Formula, Symmetry, Case, Method, Remark, Result, experiment
CsCl-type TmAu, Pm-3m, -, r2SCAN, 4f moments left out, magnetization M 0.00 Bohr magnetons per atom, -
V5F17, C2/m, -, r²SCAN+U, -, crystal density 2.43 g cm⁻³; energy above the convex hull of competing phases 24 meV atom⁻¹, -
Ac2O2S, I4/mmm, -, r2SCAN, -, average volume per atom 21.8 Å3/atom, -
Zn(OH)2, Cm, -, HSE06, -, calculated Eg 4.63 eV, -
Mg3Ni2As, Fd-3m, -, r2SCAN, -, magnetization M 0.00 Bohr magnetons per atom, -
CsAgC2, P4_2/mmc, -, r²SCAN+rVV10, -, magnetization M 0.00 Bohr magnetons per atom, -
CaCoGe, Pnma, -, r2SCAN, -, enthalpy of formation -0.34 eV per atom, -
LiNbN2, P3m1, -, r2SCAN, -, enthalpy of formation -1.07 eV per atom, -
paratellurite (TeO2), -, -, r2SCAN, -, crystal density 5.87 g cm⁻³; energy above the convex hull of competing phases -63 meV atom⁻¹; E_coh 3.71 eV per atom, "density 5.89 g/cm³ (288 to 298 K), cohesive energy 241.8 kcal/mol"
Hf2Be3Ga, R-3m, ISPIN = 1, r2SCAN, -, calculated Eg 0.00 eV, -
Ga2(PO4)F3, R3, -, r2SCAN, -, enthalpy of formation -2.46 eV per atom, -
Sr2ThF8, I4/mmm, -, PBE0, -, magnetization M 0.00 Bohr magnetons per atom, -
TiBr2, Fd-3m, -, r²SCAN+U+rVV10, -, largest atom-resolved magnetic moment 1.62 μ_B; magnetisation μ0M 0.00 T; energy change from FM to the most stable non-FM ordering -21 meV per magnetic atom, -
Ca9Al, Cmcm, -, PBE, -, average volume per atom 39.4 Å3/atom, -
Li2SrH4, Cmmm, -, G0W0 with the Bethe-Salpeter equation (from r²SCAN), "estimated for the indirect exciton, with the direct one at 3.17 eV", calculated optical gap E_opt from G_0W_0 plus the Bethe-Salpeter equation 2.66 eV, -
β-Ca3N2, -, -, "r²SCAN, Reuss's bound at 300 K", -, r2SCAN Reuss-averaged bulk modulus at room temperature 74 GPa, -
Zr2Co2PbTe, I-42d, -, r2SCAN, -, calculated Eg 1.11 eV, -
CaTaF7, Cmcm, -, HSE06, -, calculated minimum direct band gap 7.26 eV; crystal density 3.72 g cm⁻³; energy above the convex hull of competing phases -49 meV atom⁻¹, -
Th3NbSn2Ge3, P6_3/mcm, -, r2SCAN, -, enthalpy of formation -0.67 eV per atom, -
Pt3Ga5Sn, P3m1, -, r2SCAN, -, average volume per atom 18.3 Å3/atom, -
SrPd2Zn2, I4/mmm, -, r²SCAN+rVV10, -, crystal density 7.48 g cm⁻³; E_coh 3.39 eV per atom; D(EF) 0.368 per eV per atom, -
Cs4Mn2PdF12, I4_1/amd, -, r²SCAN+U, -, enthalpy of formation -2.77 eV per atom, -
MgRu2O6, P4_2/mnm, element: Ru, PBEsol+U+V, -, mean Hubbard parameter U from linear-response calculations 5.64 eV; average metal–ligand intersite Hubbard V from linear response 1.47 eV; d character of the VBM (PBEsol+U+V) 16 %, -
Ta2NiB2Se, Pmmn, -, r²SCAN+rVV10, -, crystal density 11.35 g cm⁻³; energy above the convex hull of competing phases 192 meV atom⁻¹; E_coh 6.74 eV per atom; D(EF) 0.41 per eV per atom, -